First-principles data

## the gas-phase dissociative ionization e⁻ + MoCl(OH) → MoCl + OH⁺ + 2 e⁻
PBE0-D3(BJ)//ωB97X-D3(BJ) results
remark: not checked against measurements
thermochemical onset at 0 K: 16.88 eV

## (-101)-oriented twin boundary within monoclinic HfO<sub>2</sub>
PBEsol results
remark: not checked against measurements
work of separation into two free surfaces: 2.30 J m-2

## Al/Ta co-substituted anatase TiO<sub>2</sub> with 2 Al and 2 Ta on the Ti sublattice per 8 f.u., minimum-energy configuration among those examined, at zero applied stress
r²SCAN+rVV10 results
remark: this method missed its lab check; these methods wrongly put other TiO2 phases below rutile
relative phase energy E − E(rutile): 8.2 meV per formula unit

## amorphous Ga<sub>2</sub>O<sub>3</sub>, O atom (bonded to 3 Ga; 3.67 Å from the defect) at an O vacancy (charge +2; the missing O was bonded to 3 Ga; nearest metals Ga at 2.0 Å, Ga at 2.1 Å, Ga at 2.7 Å, Ga at 3.0 Å and Ga at 3.0 Å)
r2SCAN results
remark: such values missed their lab check; a learned potential made the glass
¹⁷O NMR quadrupolar coupling parameter C_Q: 2.98 MHz
η (EFG): 0.58

## copper dialuminide in #140, niobium on the copper site
RPBE + defect scattering theory results
remark: not checked against measurements
direction-averaged residual resistivity per atomic percent in the dilute limit: 18.4 μΩ cm per at.%

## NH2 adsorbed on Mo(110) precovered with 10.7 F per nm², 1.12 nm² cell
rev-vdW-DF2 results
remark: the layer has a lower arrangement that the search missed
d(N_ads–Mo_surf), shortest: 2.13 Å
longest nitrogen-hydrogen bond length in the adsorbate: 1.03 Å

## gas-phase reaction NiCp(allyl) → NiCp + allyl
ωB97M-V//PBE0-D3(BJ) results
remark: not checked against measurements; unsure, as CCSD(T) disagrees
ΔH<sub>diss</sub>(298 K) of the bond: 279.4 kJ mol⁻¹
Gibbs free energy of reaction at 298 K and 1 bar: 221 kJ mol⁻¹
Gibbs free energy of reaction at 500 K and 1 bar: 181 kJ mol⁻¹
Gibbs free energy of reaction at 700 K and 1 bar: 141 kJ mol⁻¹

## amorphous InGaZnO4 (cooled at 3 K/ps), O atom (bonded to 1 In, 1 Ga and 2 Zn; 3.09 Å from the defect) at an O vacancy holding one H (charge +1; as H on metal; the missing O was bonded to 1 Ga and 3 Zn; nearest metals Ga at 1.8 Å, Zn at 1.9 Å, Zn at 2.9 Å, Zn at 3.1 Å and Ga at 3.3 Å)
HSE06 on r²SCAN geometries results
remark: such values missed their lab check; a learned potential made the glass; includes a lasting rearrangement of the glass
¹⁷O NMR quadrupolar coupling parameter C_Q: 2.69 MHz

## N_O point defect close to the interface of amorphous Al<sub>2</sub>O<sub>3</sub> on amorphous InGaZnO<sub>4</sub>, 6.5 Å from interface 1 on the amorphous InGaZnO<sub>4</sub> side
TASK results
remark: one site in one model; the glass itself may hold the carrier; includes a wider rearrangement of the stack; the same calculation in HSE06 missed its lab check
E<sub>t</sub> − E<sub>v</sub> (+4/+3), a-InGaZnO<sub>4</sub>: 0.06 eV
E<sub>t</sub> − E<sub>v</sub> (+3/+2), a-InGaZnO<sub>4</sub>: 1.58 eV

## MgO in Fm-3m, Rh on Mg's site
r²SCAN with HSE06 band edges results
zero-phonon energy for hole capture at a centre of charge 0: 3.86 eV
relaxation energy for hole capture in charge state 0: 1.50 eV
mean phonon energy E<sub>ph</sub> for capture of a hole by the 0 charge state: 68 meV
lower bound on the HR factor for hole capture at charge 0: 22.0
classical NMP hole-capture barrier (initial charge state 0): 0.92 eV
300 K emission peak width (FWHM) for capture of a VBM hole by the 0 charge state: 0.81 eV

## clean, distorted cubic TaN(100) surface, surface Ta atom (bonded to 5 N, and to O of the adsorbate; 0.5 Å below the adsorbate-free surface's top heavy atom; one of 2 alike) beside reacted acetylacetone (enol) (split into C5H7O (on Ta) and OH (on Ta)), surface concentration Γ = 0.65 nm⁻²
r²SCAN+rVV10 results
remark: the thin slab distorts; the surface is metastable, as it has a lower form; other products may be lower
minimum bond distance r<sub>min</sub>(Ta–N): 2.11 Å
d<sub>max</sub>(Ta–N): 2.33 Å
substrate–adsorbate bond distance d(Ta–O): 2.01 Å

## isolated slab with 6 metal-atom layers built from bulk P21/c HfO<sub>2</sub> in the (001) orientation, 2×1 cell, bare, doped with 1 Si for Hf per 53 Å² cell, dopants in the outermost cation layer
r²SCAN+rVV10 results
remark: not checked against measurements; includes a lasting rearrangement of the host; the k-mesh can miss a band edge
E<sub>vac</sub> − E<sub>VBM</sub> at the surface closest to the dopants: 7.76 eV
IP (far surface): 6.91 eV
electron affinity χ on the dopant side: 4.07 eV
E<sub>EA</sub> at the face opposite the dopant side: 3.22 eV
calculated E<sub>gap</sub> (counting any surface states): 3.69 eV

## bare, unpassivated (0001) surface of the α polymorph of Al<sub>2</sub>O<sub>3</sub>, Al atom (bonded to 2 C and Cl, and to 3 O of the surface) of intact adsorbed AlMe2Cl, surface concentration Γ = 0.73 nm⁻²
HSE06 ΔSCF on r²SCAN+rVV10 geometries results
remark: its lab check passed, but had no case like this; its calibration, in a metal, may not carry over
Al 2p3/2 core-level binding energy (CLBE, from the surface's pre-adsorption vacuum level, aligned to one measured peak): 80.01 eV

## alpha-quartz SiO2 in P3221, Pd on Si's site, net spin 1 μB at charge -1 and 0 μB at charge -2, in a metastable form at charge -1
HSE06 results
remark: a lower state was found
double acceptor level (-2/-1) above E<sub>v</sub>: 4.97 eV
double acceptor level (-2/-1) below E<sub>c</sub>: 2.85 eV

## aqueous cleavage of the Si-H bond of Si(SiH3)(NH2)(OH)-H (a cluster model of silicon with nitrogen) by F⁻, extra explicit waters: 3, etchant: 1 M, mechanism: associative
ωB97M-V/SMD//B3LYP-D4 results
remark: this method missed its lab check
gas-phase electronic energy component of the Gibbs free energy of activation at 25 °C: -52.7 kJ mol⁻¹
ΔΔG‡_solv (continuum model, 25 °C): 52.8 kJ mol⁻¹
ZPE contribution to ΔG‡ at 25 °C: 13.0 kJ mol⁻¹
thermal correction to ΔH‡ at 25 °C (ZPE not included): -3.2 kJ mol⁻¹
entropic contribution (−TΔS‡) to the Gibbs free energy of activation at 25 °C: 58.8 kJ mol⁻¹

## the gas-phase reaction NH2I → NH2 + I
ωB97M-V//PBE0-D3(BJ) results
remark: not checked against measurements
ΔH<sub>diss</sub>(298 K) of the bond: 173.7 kJ mol⁻¹
Gibbs free energy of reaction at 298 K and 1 bar: 139 kJ mol⁻¹
Gibbs free energy of reaction at 500 K and 1 bar: 115 kJ mol⁻¹
Gibbs free energy of reaction at 700 K and 1 bar: 91 kJ mol⁻¹

## Ag substituting for one Rh atom at a depth of 0.2 Å in Al/Rh-terminated RhAl(110)
r²SCAN+rVV10 on rescaled rev-vdW-DF2 geometries results
remark: the same calculation in rev-vdW-DF2 missed its lab check on pure metals
formation energy of substitutional Ag on the Rh site (referenced to the elemental solids): 1.17 eV
energy change on moving the impurity to this site from an equivalent site 4.3 Å below the surface: -1.56 eV

## β-silicon nitride, iron on the silicon site, charge -1, spin 5/2, about Cs symmetry, nucleus: Si with 4 N at 1.69 to 1.75 Å, 3.11 Å from the atom with the most spin, mean of 2 alike
HSE06 results
remark: the isotropic part lacks core polarization
Fermi-contact hyperfine coupling a for silicon-29: -2.10 MHz
b(²⁹Si) (A∥ = a + 2b): -0.52 MHz

## gas-phase reaction ScEt3 + H2O → ScEt2(OH) + C2H6
r²SCAN-D4//PBE0-D3(BJ) results
remark: not checked against measurements
ΔH<sub>rxn</sub> at 298 K: -197.7 kJ mol⁻¹

## amorphous In-Zn oxide (In:Zn = 1:3), O atom (bonded to 1 In and 3 Zn; 2.72 Å from the defect) at an O vacancy (charge +2; the missing O was bonded to 4 Zn; nearest metals Zn at 2.4 Å, Zn at 2.5 Å, Zn at 2.5 Å, Zn at 2.6 Å and Zn at 2.8 Å)
HSE06 on r²SCAN geometries results
remark: such values missed their lab check; a learned potential made the glass
¹⁷O NMR quadrupolar coupling parameter C_Q: 1.52 MHz

## indium gallium oxide (amorphous, 2 In per 1 Ga), In atom (bonded to 6 O; 3.98 Å from the defect) at an O vacancy holding one H (charge +1; as H on metal; the missing O was bonded to 3 In and 1 Ga; nearest metals In at 2.1 Å, Ga at 2.1 Å, In at 2.4 Å, In at 2.6 Å and In at 3.3 Å)
LAK on r²SCAN geometries results
remark: such values missed their lab check, which had only other elements; a learned potential made the glass
C_Q(¹¹⁵In): -79 MHz

## zinc-blende aluminum arsenide, carbon on the aluminum site, charge 0, 1 unpaired e⁻, defect conc. 1E20/cm³
HSE06 (partly with r²SCAN force constants) + T-matrix and Boltzmann transport results
remark: the same calculation in r2SCAN missed its lab check; leaves out scattering by the defect's spin or reorientation; the change in the bonds probably reaches beyond the atoms calculated; from a small supercell, whose images affect the defect strongly
suppression of the phonon thermal conductivity at 300 K: 46 %
thermal resistivity increment ΔW (300 K): 8.4 m K/kW

## gaseous ethylmethylamine (HNEtMe), C atom (bonded to 2 H, N and C), isolated, in vacuum
r²SCAN on r²SCAN+rVV10 geometries results
ground-state Bader charge of C: 0.43 e
Bader charge on C in the core-hole state, including the charge of the hole: -0.73 e

## the gas-phase dissociative electron attachment e⁻ + RuOBr → RuO⁻ + Br
CCSD(T)//ωB97X-D3(BJ) results
remark: not checked against measurements; some of this molecule's thresholds have a large triples correction; a ground state's spin is unsure
thermochemical onset at 0 K: 1.64 eV